Simulation summary

compound  system  functional  remark  VBM depth below vacuum [eV]
ordered MoS0.5Se1.5  2D sheet  PBE0@PBE  doubtful  6.16
Bi2Se3  sheet  HSEsol  -  6.52
hafnium molybdenum sulfide HfMoS4  2D sheet  r2SCAN  -  6.32
GeBiSbTe4  2D sheet  HSE06  doubtful  5.43
niobium tungsten rhenium sulfide NbWReS6  2D sheet  LDA  -  5.97
ordered AlTe0.5Se0.5  2D sheet, biaxially strained in plane by +1%  PBE0@PBE  doubtful  6.31
ordered W0.5Mo0.5Se2  2D sheet, biaxially strained in plane by +1%  PBE  -  5.27
Cr2F3Cl3  2D sheet, uniaxial ΔL/L_0 = +2.4% along the in-plane direction orthogonal to a shortest lattice vector  HSE03  doubtful  8.03
ordered SnS0.5Se0.5  2D sheet  PBEsol  -  4.36
lead(II) oxide (PbO)  2D sheet, uniaxial strain ε_xx = +0.5%, x ∥ shortest lattice vector  r2SCAN  -  5.03
Hf2ZrS2Se4  2D sheet, uniaxial strain of +2.25% in the sheet plane, transverse to the shortest primitive vector, no Poisson relaxation  PBEsol  -  5.69
ordered GeS0.5Se0.5  2D sheet, uniaxial ΔL/L_0 = +0.5% along the in-plane direction orthogonal to a shortest lattice vector  HSE06@PBE  -  4.47
SnGeBi4Te8  2D sheet, biaxially strained in plane by +2.4%  PBEsol  -  5.08
Sb2SSeI2  2D sheet  HSE06@PBE  -  6.46
GeSSe  2D sheet, biaxially strained in plane by +1%  PBE+D3(BJ)  doubtful  6.04
ordered Cd0.5Zn0.5Br2  2D sheet  PBE  -  7.15